14.9 Cl/nm² adsorbed on the initially bare 4H-SiC (11-20) surface, surface unit cell of 1.07 nm²
functional: HSE06//r2SCAN+rVV10
remark: a rebuilt layer, which a real surface needn't reach; r2SCAN+rVV10 missed its lab check on level shifts
shift of the vacuum level from the unmodified surface (against the potential deep in the slab): 0.89 eV

monoclinic HfO2, nearest-neighbor Ca_Hf–Ta_Hf pair, charge 0, spin 1/2, about C1 symmetry, nucleus: O with 2 Hf at 2.04 to 2.11 Å, 1 O at 2.12 Å and 1 Ca at 2.35 Å, with the most spin
functional: PBEsol on HSE06 geometries
remark: this charge is never the stable one
isotropic ¹⁷O hyperfine coupling a: -29.7 MHz
axial ¹⁷O hyperfine coupling b (A∥ = a + 2b): -77.9 MHz
quadrupole coupling eQVzz/h of ¹⁷O: -7.94 MHz
net spin on the atom (in its Voronoi cell): 0.502 electrons

rock salt Al0.67Sc0.33N with Zn on 8.33% of the cation sites and Hf on 8.33% of the cation sites, stress-free, one quasi-random Al24Sc16Hf4Zn4N48 cell
functional: r2SCAN+rVV10
remark: not checked against measurements
lattice constant a: 4.284 Å

α-cristobalite SiO2(101) surface with 2.4 OSi(CH3)3 and 2.4 OH groups per nm², Hf atom (in a molecule with no bond to the surface; bonded to 3 N and 5 C) of intact adsorbed HfCp(NMe2)3, θ = 0.61 nm⁻²
functional: r2SCAN+rVV10
remark: one of several forms of this termination
shortest bond length Hf-N: 2.04 Å
longest bond length Hf-N: 2.07 Å
shortest bond length Hf-C: 2.48 Å
longest bond length Hf-C: 2.57 Å
height above the adsorbate-free surface's top heavy atom: 2.0 Å

oxidative addition Mo(CH2CHCHCH2)2(g) + HI(g) → MoH(CH2CHCHCH2)2I(g)
functional: ωB97X-D3(BJ)
activation entropy at 298 K and 1 bar (from separated reactants, triplet path): -128.3 J/(mol K)
zero-point contribution to the activation enthalpy (from separated reactants, triplet path): 3.0 kJ/mol

Ru(0001)-(2×2) with 0.25 ML of O in hcp sites, Hf atom (bonded to 4 N, and to O of the surface) of intact adsorbed Hf(NEtMe)4, θ = 0.57 nm⁻²
functional: RPBE ΔSCF on r2SCAN+rVV10 geometries
remark: not checked against measurements; less sure for a transition metal in a compound
core-level Hf 4f7/2 binding-energy shift (relative to Hf bonded to 4 N in gaseous Hf(NEtMe)4, after adding the adsorbate-free surface's work function): 0.62 eV

monoclinic ZrO2 (space group P21/c, monoclinic), nearest-neighbor Ca_Zr–Cl_O pair, charge -2, spin 1/2, on the O site with 3 Zr at a mean 2.09 Å, about C1 symmetry, nucleus: Zr with 6 O at 2.05 to 2.29 Å and 1 Cl at 2.47 Å, with the most spin
functional: DD-PBE0 on HSE06 geometries
net spin on the atom (in its Voronoi cell): 0.383 electrons

aqueous deprotonation reaction [Co(SO4)(H2O)5]⁺ → [Co(SO4)(OH)(H2O)4] + H⁺, ligand, in any protonation state: sulfate
functional: ωB97M-V/SMD//B3LYP-D4 with 12 explicit outer waters plus a DLPNO-CCSD(T) correction found without them
remark: the same calculation in ωB97M-V/SMD missed its lab check; the method's mean absolute error on like measurements is 1.9 log units
pKa at 25 °C: 5.3

c-In2O3, B_O, charge state +5, off-site B (interstitial–vacancy-like), free-carrier scattering neglected, defect concentration 1×10²⁰ cm⁻³
functional: PBEsol (partly with r2SCAN force constants) + T-matrix and Boltzmann transport
remark: the same calculation in r2SCAN missed its lab check on dopants that give free carriers
mean phonon-defect scattering rate from the mass change alone (0.5 THz): 3.4e-05 ns⁻¹
mean phonon-defect scattering rate from the mass change alone (1 THz): 0.00052 ns⁻¹
mean phonon-defect scattering rate from the mass change alone (1.5 THz): 0.0025 ns⁻¹
mean phonon-defect scattering rate from the mass change alone (2 THz): 0.0077 ns⁻¹
mean phonon-defect scattering rate from the mass change alone (3 THz): 0.025 ns⁻¹
mean phonon-defect scattering rate from the mass change alone (4 THz): 0.030 ns⁻¹

VSi2 (space group P6222, hexagonal), B_i, most favorable position, B surrounded by 4 Si and 4 V atoms, supplied by B2H6 decomposition with H2 evolution
functional: r²SCAN
remark: not checked against measurements
solution energy (without zero-point energy): 1.45 eV
solution energy (with zero-point energy): 1.13 eV

amorphous Al2O3 on amorphous SiO2, O atom (bonded to 2 Si at 1.61 to 1.62 Å with an angle of 150°; 2.3 Å from the defect's centre; 6.5 Å into the amorphous SiO2 from the other interface) at an O vacancy (charge +1; spin moment 1 μB; 5.9 Å into the amorphous SiO2 from the interface) in a stack
functional: r2SCAN ΔSCF on HSE06 geometries
remark: atoms' shifts narrowly missed their lab check; one small model of the interface; the mean of any spin-split line
core-level O 1s binding-energy shift (relative to the same atom without the defect): 0.73 eV

asymmetric 48.9° grain boundary (1 -4 0)/(-10 -2 7) (Σ51) in fluorite PtAl2
functional: LAK + Landauer transport
remark: the same calculation in r2SCAN missed its lab check on pure metals' clean boundaries
specific resistance: 1.02 fΩ m²
mean electron reflection probability (incident from the (1 -4 0) grain): 48.9 %
mean electron reflection probability (incident from the (-10 -2 7) grain): 47.8 %
Landauer conductance per area: 0.4741 ×10¹⁵ S/m²

HfSiO4 (space group I41/amd), N on O's site next to Ti on Hf's site, in its lowest form at each charge
functional: DD-r2SCAN
remark: not checked against measurements
transition level above valence band (0/-1): 3.10 eV
pressure coefficient of the transition level's height above the valence band (0/-1): 12 meV/GPa
pressure coefficient of the transition level's depth below the conduction band (0/-1): 13 meV/GPa

O dangling bond (back-bonded to two Hf atoms) with added H near the amorphous HfO2/monolayer WS2 interface, 1.5 Å deep in a-HfO2, measured from interface 2
functional: r2SCAN+rVV10
remark: one site in one model; this method missed its lab check
O-H bond length (charge state 0): 0.969 Å
harmonic O-H stretch wavenumber (charge state 0): 3688 cm-1
anharmonic O-H stretch wavenumber (charge state 0): 3504 cm-1
harmonic O-D stretch wavenumber (charge state 0): 2685 cm-1
anharmonic O-D stretch wavenumber (charge state 0): 2587 cm-1

amorphous InGaZnO4 surface at a coverage of 6.9 OH per nm², surface Ga atom (bonded to 4 O, and to F of the adsorbate; 1.1 Å below the adsorbate-free surface's top heavy atom) beside the adsorbed product of the step O-H* + O-MoF5* → (O)2MoF4* + HF (earlier: MoF6 binds at O-H and loses F as HF), θ = 0.86 nm⁻²
functional: HSE06 ΔSCF on r2SCAN+rVV10 geometries
remark: its lab check passed, but had no case like this; one small patch, and a learned potential made the glass; the surface is metastable, as it has a lower form; its calibration, in a metal, may not carry over; the product may have lower forms
core-level Ga 2p3/2 binding energy (from the vacuum level of the adsorbate-free surface, calibrated to one measured line): 1122.74 eV

wurtzite ZnO containing 8.33 at.% cadmium relative to total cations, (0001) film, +2% biaxial strain, one Zn44Cd4O48 SQS, single-domain
functional: LDA
remark: not checked against measurements
elastic constant C11: 208 GPa
elastic constant C12: 126 GPa
elastic constant C13: 113 GPa
elastic constant C33: 184 GPa
elastic constant C44: 39 GPa

reaction Sc(Me-amd)Cp2* → Sc(CH3NC(CH3)NCH2)Cp2* + H* on Al/Sc-terminated Al3Sc(111) precovered with 15.3 Al per nm², 2.03 nm² cell, Me-amd: N,N'-dimethylacetamidinate
functional: optB88-vdW//rev-vdW-DF2
remark: the same calculation in rev-vdW-DF2 missed its lab check on clean surfaces' barriers; the surface itself rearranges; the layer rearranges into a higher form than its reference, and a lower one may exist; only an estimate, as no saddle converged
activation barrier from the adsorbed reactant: 1.53 eV
energy of the transition state relative to the gas-phase reactant: 0.32 eV

F-terminated α-Al2O3(0001) (10.2 F/nm²), reaction Al* + F* + HBr(g) → AlBr* + HF(g) at a top Al atom (originally bonded to 3 F and 3 O), reconstructed surface, 1.37 nm² cell
functional: ωB97M-V//r2SCAN+rVV10
remark: not checked against measurements; the surface has many rebuilt forms, and lower ones may exist
reaction energy of the ligand's uptake: -0.06 eV

ring-opening reaction of cyclo[C(CH2CH3)(O)CHCCCH]* to adsorbed CH3CH2C(O)CHCCCH over Ir(100)
functional: harmonic transition-state theory on optB88-vdW//rev-vdW-DF2
remark: the same calculation in rev-vdW-DF2 missed its lab check on barriers
log10 of the forward rate constant in s⁻¹ (200 °C): 4.0
log10 of the forward rate constant in s⁻¹ (300 °C): 5.7
log10 of the forward rate constant in s⁻¹ (400 °C): 6.9
log10 of the backward rate constant in s⁻¹ (300 °C): 0.9

monoclinic Ga2O3, Zn_Ga, Ga site with 4 O ligands, mean bond length 1.84 Å, net spin moment 1 μB when the charge is 0 and 0 μB when it is -1, metastable geometry at charge -1
functional: DD-r2SCAN + one-dimensional multiphonon theory with HSE06 coupling
remark: the host also self-traps holes; from an extrapolated curve; near or past the s-wave limit, so it only shows fast capture; such values missed their lab check badly, and real capture can be far faster
direct multiphonon capture cross-section at 300 K (hole capture at charge -1): 1.2e-14 cm²

β-Si3N4(0001) with 6.0 NH2 and 6.0 NH per nm², reaction N-H* + TiCp(NMe2)3 → N-Ti(C5H5)(NMe2)2* + HNMe2 (first ligand exchange), 1.50 nm² cell
functional: RPBE//r2SCAN+rVV10
remark: not checked against measurements
adsorption energy before reaction (negative if bound): 0.56 eV
reaction energy (from the separated reactants to the separated products): 1.23 eV
reaction energy (from the separated reactants to the separated products, at the best site found): 0.97 eV
reaction energy (from the separated reactants to the adsorbed products, before desorption): 2.99 eV

N(CH3)2 ligand loss, Mo((CH3)3CN)2(N(CH3)2)2* → Mo((CH3)3CN)2(N(CH3)2)* + N(CH3)2*, on the (321) surface of molybdenum carrying 9.0 preadsorbed NH per nm², 1.67 nm² surface supercell
functional: harmonic transition-state theory on optB88-vdW//rev-vdW-DF2
remark: the same calculation in rev-vdW-DF2 missed its lab check on clean surfaces' barriers; the layer rearranges into a higher form than its reference, and a lower one may exist; the search may have missed a lower arrangement of the layer; any barrier to entering the layer is left out; may be too fast, as any rise to the separated fragments isn't counted
log10 of the reaction probability per collision from the gas (300 °C, if the layer doesn't block it): 0.0

wurtzite AlN co-doped with Ga (8.33% of cation sites) and Y (8.33% of cation sites), no applied stress, one quasirandom Al40Ga4Y4N48 supercell, single-domain homogeneous reversal by way of the h-BN-type structure
functional: r2SCAN+rVV10
volume per cation site (at the transition state): 20.81 Å³
c/a ratio (at the transition state): 1.273
calculated band gap (at the transition state): 3.20 eV

GaP, nearest-neighbor Cd_Ga–H_i pair, charge 0, atom: Cd with 1 H at 1.99 Å and 3 P at 2.44 Å, part of the defect
functional: HSE06 ΔSCF on r2SCAN geometries
remark: such values missed their lab check, which had only other elements; one k-point can split like atoms by about 0.3 eV
core-level Cd 3d binding-energy shift (relative to Cd on Ga's site at charge -1): 0.96 eV

V_O near the a-SiO2/β-Ga2O3(-201) interface, a-SiO2 side, 0.4 Å from interface 2, local coordination 2 Ga + 1 Si
functional: HSE
remark: one site in one model
net spin moment (charge state +1): 1 μB
shortest distance across the vacancy, Si-Ga (charge state +1): 3.21 Å
largest Hirshfeld spin of one atom, on Ga (charge state +1): 0.63 μB

rock-salt PbS, P_Pb
functional: r2SCAN+rVV10 with HSE06 band edges + a hydrogenic model with r2SCAN's band mass
remark: spin-orbit coupling matters here, and is left out; this method missed its lab check
transition level above valence band (+1/0): 0.80 eV
transition level below conduction band (+1/0): 0.00 eV

the reaction AlHI* → AlH* + I* on Al/Cu-terminated θ-CuAl2(101)
functional: rev-vdW-DF2
Al-I distance in the transition state (breaking bond): 2.89 Å
magnitude of the transition state's imaginary frequency (rigid slab): 20 cm-1
net Bader charge on the adsorbate in the transition state: -0.45 e
zero-point correction to the forward barrier: 0.00 eV

non-crystalline In-Ga oxide of metal composition In:Ga = 1:2, In atom (neighbours O at 2.16, 2.17, 2.22, 2.22, 2.26 and 2.28 Å; nearest metal Ga at 3.10 Å; 5.88 Å from the defect) at an O vacancy holding one H (charge 0; as H on metal; the missing O was bonded to 4 In; nearest metals In at 2.0 Å, In at 2.3 Å, In at 2.4 Å, Ga at 3.4 Å and Ga at 3.6 Å)
functional: HSE06 on r2SCAN geometries
remark: not checked against measurements; a learned potential made the glass; it may ionize in a larger cell; this method's Ga and In couplings were 30 to 70% too small in two measured radicals; the isotropic part lacks core polarization; this form is never the stable one in HSE06
isotropic ¹¹⁵In hyperfine coupling: 228 MHz
principal ¹¹⁵In hyperfine value (smallest in size): 227 MHz
principal ¹¹⁵In hyperfine value (middle in size): 227 MHz
principal ¹¹⁵In hyperfine value (largest in size): 229 MHz

(01-12) surface of α-AlF3 at its pentacoordinate site, ligand transfer F* + Si(CH3)3(NMe2) → NMe2* + SiF(CH3)3, which hands NMe2 to a top Al atom (originally bonded to 5 F), surface unit cell of 1.92 nm²
functional: r2SCAN+rVV10
remark: the product has a lower form
length of the new N-Al bond in the product: 1.82 Å

SiCl4* → SiCl3* + Cl* on Co-precovered, Si-terminated CoSi2(111) (5.4 Co/nm²), 1.12 nm² surface supercell
functional: r2SCAN+rVV10//rev-vdW-DF2
remark: the same calculation in rev-vdW-DF2 missed its lab check on clean surfaces' barriers; may include the slab's own magnetism; the program warned about an electronic state; the saddle is mainly another motion than the bond's breaking
activation barrier from the adsorbed reactant: 0.23 eV
energy of the transition state relative to the gas-phase reactant: -0.74 eV

GaN, nearest-neighbor Zn_Ga–V_Ga pair, net spin moment: 1 μB for charge +1, 0 μB for charge 0
functional: r²SCAN
remark: the same atoms are lower as another defect; such values missed their lab check
emission width at 0 K (electron capture at charge +1): 0.39 eV

Si(100)-(2×1):F with one F on each dimer atom, etch step Cl(g) → Cl (on the site's own Si), with the surface's Si-Si parted (the first reaction of Cl• near the Si-Si dimer bond of (*Si)2(*SiF)SiF), surface unit cell of 1.18 nm²
functional: rev-vdW-DF2//r2SCAN+rVV10
remark: not checked against measurements; the path was followed in a higher electronic state; without the halogen atom's spin-orbit coupling
reaction energy (from the separated reactants to the product): -1.86 eV